Calculated properties

- wurtzite Al0.67Sc0.33N containing 16.7 at.% lanthanum relative to total cations, stress-free, one quasi-random Al24Sc16La8N48 cell: r²SCAN+rVV10 average Born effective charge of N perpendicular to the c axis -3.02 e, mean Z*_zz of N (z ∥ c) -3.13 e